DD-PBE0 on HSE06 geometries run on rock-salt magnesium oxide, defect pair of a Li atom occupying a Mg lattice site and a N atom occupying an O lattice site, charge -1, spin 1/2, about C4v symmetry, nucleus: O with 5 Mg at 2.04 to 2.08 Å and 1 Li at 2.17 Å, 3.03 Å from the atom with the most spin, mean of 4 alike finished: ¹⁷O isotropic hyperfine coupling constant = -4.70 MHz, ¹⁷O anisotropic HFCC A_aniso (A∥ = A_iso + 2A_aniso) = -2.51 MHz, eQV_zz/h at the ¹⁷O nucleus = 0.49 MHz, Voronoi spin population of the atom = 0.013 electrons
r2SCAN on HSE06 geometries run on rutile tin dioxide (space group P4_2/mnm), defect pair of a N atom occupying an O lattice site and a Zn atom occupying a Sn lattice site, charge -2, spin 1/2, about C2v symmetry, nucleus: Zn with 1 N at 2.06 Å and 5 O at 2.06 to 2.14 Å, part of the defect, 2.06 Å from the atom with the most spin (remark: the isotropic part lacks core polarization) finished: a_iso(⁶⁷Zn) = -20.6 MHz, ⁶⁷Zn anisotropic hyperfine constant b (A∥ = a + 2b) = -0.91 MHz
optB88-vdW//rev-vdW-DF2 run on reaction MoO2(acac)2* → MoO2(acac)* + acac* on Mo(110) precovered with 14.3 Al per nm², 1.75 nm² cell, acac: acetylacetonate (remark: the same calculation in rev-vdW-DF2 missed its lab check on clean surfaces' barriers; the barrier may be too high, as the path starts above the reactants' lowest state; a lower path, on which other bonds change too, may exist; only an estimate, as no saddle converged; further bonds break past the saddle) finished: activation energy (Ea) relative to the adsorbed reactant state = 1.70 eV, transition-state level on the energy profile, with the gas-phase reactant as zero = -3.70 eV, transition-state destabilisation relative to the clean surface, both energies referenced to the gas (positive = less stable) = 2.22 eV
PBEsol ΔSCF on r2SCAN+rVV10 geometries run on α-cristobalite SiO2(101) with 4.9 Q³ silanols/nm², C atom (in C7H19HfN2O; bonded to 3 H and N; 3.1 Å above the adsorbate-free surface's top heavy atom) of the adsorbed product of the step O-Hf(NEtMe)3* + MeOH → O-Hf(NEtMe)2(OMe)* + HNEtMe (earlier: Hf(NEtMe)4 binds at O-H and loses NEtMe as HNEtMe), coverage 0.61 per nm² (remark: not checked against measurements; the product may have lower forms) finished: core-level C 1s binding-energy shift relative to C bonded to 3 H and N in gaseous Hf(NEtMe)4, a mean over 4 such atoms = 0.30 eV
HSE06 ΔSCF on r2SCAN+rVV10 geometries run on bare (001) surface of monoclinic HfO2, C atom (in C2H6N; bonded to 3 H and N; one of 2 alike) of reacted SiH(NMe2)3 (split into C4H13N2Si (on Hf and O) and C2H6N (on Hf)), coverage 0.95 per nm² (remark: its lab check passed, but had no case like this; the surface is metastable, as it has a lower form; other products may be lower) finished: binding energy Eb of the carbon 1s level with respect to the vacuum level of the surface without adsorbates (calibrated to one measured line) = 290.64 eV
DFT-r2SCAN run on a-In–Ga–Zn–O with cation ratio In:Ga:Zn = 2:3:1, O atom (bonded to 3 In and 1 Ga; 4.00 Å from the defect) at interstitial H (charge -1; as a hydroxyl; nearest metals Ga at 2.6 Å, Ga at 2.6 Å, Ga at 2.8 Å, Ga at 3.4 Å and Zn at 3.4 Å) (remark: not checked against measurements; a learned potential made the glass; it may ionize in a larger cell; metals trap two of the electrons, and in HSE06 such forms are almost never as stable as charge +1; without the cell's charged background, about 0.2 eV higher per unit of positive charge; with the core hole its sign may differ) finished: initial-state chemical shift of the O 1s binding energy from its mean in the defect-free film = 0.65 eV, defect-induced initial-state shift in the O 1s binding energy of the same atom = 0.04 eV
LAK on r2SCAN geometries run on a-In-Zn-O (cation ratio In:Zn = 1:5), O atom (bonded to 1 In and 3 Zn at 1.95 to 2.13 Å), defect-free, quenched sample 5 (remark: such values missed their lab check; a learned potential made the glass) finished: NQCC C_Q for ¹⁷O = -2.33 MHz
transition-state theory on PBEsol run on single indium adatom at an A-type step, with its square microfacet, on Ru(0001) (remark: the same calculation in r2SCAN+rVV10 missed its lab check on barriers; only a scale, as the barrier is under 3 kT) finished: single-path rate of terrace migration by hopping at 100 °C = 7.4e+10 s⁻¹, single-path rate of terrace migration by hopping at 250 °C = 1.7e+11 s⁻¹, single-path rate of terrace migration by hopping at 400 °C = 2.6e+11 s⁻¹
r2SCAN+rVV10 run on P21/c monoclinic phase of HfO2 with Lu dopants at 6.25% of cation sites and charge-neutralizing O vacancies at 1.56% of sites, clamped to the polar phase's (001) plane at +2% biaxial strain, in its own lowest orientation, one quasi-random Hf30Lu2O63 cell finished: mean Born effective charge on Lu atoms = 3.78 e, mean Born effective charge on Hf atoms = 5.11 e, mean Born effective charge on O atoms = -2.55 e
DFT-HSE06 run on β-silicon carbide, defect pair of an Al atom occupying a Si lattice site and a N atom occupying a C lattice site, in its lowest form at each charge (remark: not checked against measurements) finished: ΔE^f (q = 0, hydrostatic, ΔV/V0 = -1.5%) = 11 meV, ΔE^f (q = 0, hydrostatic, ΔV/V0 = +1.5%) = -11 meV, ΔEf at -2% biaxial strain in the (001) plane, lowest-energy defect orientation, q = 0 = 7 meV, ΔEf at +2% biaxial strain in the (001) plane, lowest-energy defect orientation, q = 0 = -31 meV, formation energy at -1% strain under [110] uniaxial stress relative to the unstrained crystal, charge state 0, energetically most favourable orientation = 2 meV, formation energy at +1% strain under [110] uniaxial stress relative to the unstrained crystal, charge state 0, energetically most favourable orientation = -8 meV
DFT-r2SCAN run on O vacancy near the interface of SiO2 on the ±c polar faces of 4H-SiC, 3.5 Å into the amorphous SiO2 from interface 1, the Si face, (0001), of 4H-SiC against SiO2, total charge 0, reaction: Si-Si + NH3 → Si-NH2 + H-Si (remark: one path at one site in one model; the bonds that change differ from those named; more than one step, with one saddle converged; not checked against measurements) finished: forward energy barrier = 3.76 eV, back-reaction barrier, Eb,rev = 4.18 eV
RPBE ΔSCF on r2SCAN+rVV10 geometries run on pristine Cu(100), Cl atom (in Cl2HSi; bonded to Si) of reacted SiHCl3 (split into Cl2HSi (on Cu) and Cl (on Cu)), coverage 0.99 per nm² (remark: not checked against measurements; other products may be lower) finished: ΔBE(Cl 2p3/2) vs. Cl bonded to Si in SiHCl3(g) (adsorbate-free surface work function Φ added) = -3.11 eV
PBE0-D3(BJ)/SMD//B3LYP-D4 with 12 explicit outer waters run on [Co(H2O)6]³⁺(aq) + C3H4N2(aq) ⇌ [Co(C3H4N2)(H2O)5]³⁺(aq) + H2O, ligand, in any protonation state: imidazole (remark: the same calculation in ωB97M-V/SMD missed its lab check; the method's mean absolute error on like measurements is 3.3 log units; a species may have a lower form) finished: binding constant expressed as log10 K at 25 °C = 10.7
LAK on r2SCAN geometries run on a-In-Zn-O (cation ratio In:Zn = 1:3), H atom (of a hydroxyl; nearest O at 0.974 and 2.15 Å; its O has Zn at 2.05 Å (which has 4 O), In at 2.23 Å (6 O), In at 2.27 Å (4 O)) at interstitial H (charge -1; as a hydroxyl; nearest metals In at 2.6 Å, Zn at 2.7 Å, In at 2.7 Å, Zn at 2.9 Å and Zn at 2.9 Å) (remark: such values missed their lab check, which had only other elements; a learned potential made the glass; it may ionize in a larger cell; metals trap two of the electrons, and in HSE06 such forms are almost never as stable as charge +1; includes a lasting rearrangement of the glass) finished: ²H QCC (C_Q) = 0.274 MHz, asymmetry parameter of the nuclear quadrupole interaction = 0.02
DFT-r2SCAN run on a-In–Ga–Zn–O with cation ratio In:Ga:Zn = 1:2:1, 12 O atoms (those within 4 Å of the defect) at an O vacancy (charge 0; the missing O was bonded to 1 In and 2 Ga; nearest metals Ga at 1.6 Å, Ga at 1.6 Å, In at 2.9 Å, Ga at 3.1 Å and Zn at 3.1 Å) (remark: not checked against measurements; a learned potential made the glass) finished: initial-state contribution to the mean oxygen 1s binding-energy shift from the same atoms in the absence of the defect = -0.02 eV
r2SCAN + Kubo-Greenwood on PBEsol geometries run on rhodium (space group Fm-3m), randomly distributed substitutional Ar on Rh sites, 2.9 per 100 lattice sites, atoms at rest, averaged over directions finished: ρ_res = 11.5 μΩ cm, residual resistivity per unit defect concentration = 4.0 μΩ cm per % of sites
r2SCAN on HSE06 geometries run on hexagonal lanthanum oxide, defect pair of an Al atom occupying a La lattice site and an Y atom occupying a La lattice site, charge +1, spin 1/2, about C1 symmetry, nucleus: O with 1 O at 2.47 Å, 1 Y at 2.47 Å and 4 La at 2.58 to 3.17 Å, with the most spin (remark: a lower, rearranged state exists; in a test radical the isotropic part was over 25% off the all-electron value) finished: ¹⁷O isotropic hyperfine coupling constant = -83.8 MHz, ¹⁷O anisotropic HFCC A_aniso (A∥ = A_iso + 2A_aniso) = -106 MHz
HISS run on diamond cubic silicon, defect pair of In on a lattice site and Se on a lattice site, net spin 0 μB at charge +1 and 1 μB at charge 0 (remark: such values missed their lab check) finished: emission linewidth at 0 K for electron capture by the +1 charge state = 0.06 eV, emission linewidth at 0 K for hole capture by the 0 charge state = 0.08 eV
DFT-r2SCAN run on a-In–Ga–Zn–O with cation ratio In:Ga:Zn = 2:1:1, O atom (bonded to 3 In and 1 Ga; to 3 In, 1 Ga and 1 Zn without the defect; 3.21 Å from the defect) at interstitial H (charge -1; as a hydroxyl; nearest metals In at 2.4 Å, Ga at 2.5 Å, In at 2.8 Å, In at 2.8 Å and In at 3.2 Å) (remark: not checked against measurements; a learned potential made the glass; it may ionize in a larger cell; metals trap two of the electrons, and in HSE06 such forms are almost never as stable as charge +1; includes a lasting rearrangement of the glass; without the cell's charged background, about 0.2 eV higher per unit of positive charge; with the core hole its sign may differ) finished: initial-state chemical shift of the O 1s binding energy from its mean in the defect-free film = 0.58 eV, defect-induced initial-state shift in the O 1s binding energy of the same atom = -0.04 eV
r2SCAN ΔSCF on r2SCAN+rVV10 geometries run on hydroxylated wurtzite ZnO(0001), with 5.6 bridging OH per nm², Hf atom (in C6H18HfN3; bonded to 3 N, and to 2 O of the surface) of the adsorbed product of the step O-H* + Hf(NMe2)4 → O-Hf(NMe2)3* + HNMe2, coverage 0.92 per nm² (remark: not checked against measurements; the slab has an unscreened polarization field; the product may have lower forms; less sure for a transition metal in a compound) finished: initial-state contribution to the Hf 4f7/2 core-level shift relative to Hf bonded to 4 N in gaseous Hf(NMe2)4 = -0.95 eV
ωB97X-D3(BJ) run on the gas-phase abstraction Nb(CH3)3Cl2 + CH3 → Nb(CH2)(CH3)2Cl2 + CH4 (remark: a species has a lower, rearranged form) finished: reaction entropy change ΔS at 298 K and a pressure of 1 bar = 4.4 J/(mol K), zero-point energy difference (products minus reactants) = 5.7 kJ mol⁻¹
CCSD(T)//ωB97X-D3(BJ) run on the gas-phase dissociation TeCl(NHtBu) → TeCl + NHtBu (remark: not checked against measurements) finished: bond cleavage energy at 0 K = 2.29 eV
DFT-PBEsol run on Pb-alloyed SrTiO3 perovskite with 1 Pb on the Sr sublattice per 8 formula units, stress-free, space group R3 (remark: not checked against measurements) finished: computed VBM–CBM gap = 2.16 eV
DFT-r2SCAN run on Ga2O3 in the amorphous phase, Ga atom (bonded to 4 O; 2.85 Å from the defect) at an O vacancy holding one H (charge +1; as H on metal; the missing O was bonded to 3 Ga; nearest metals Ga at 1.7 Å, Ga at 1.9 Å, Ga at 2.8 Å, Ga at 2.9 Å and Ga at 3.2 Å) (remark: not checked against measurements; a learned potential made the glass; without the cell's charged background, about 0.2 eV higher per unit of positive charge; with the core hole its sign may differ) finished: initial-state chemical shift of the Ga 1s binding energy from its mean in the defect-free film = 0.71 eV, defect-induced initial-state shift in the Ga 1s binding energy of the same atom = 0.76 eV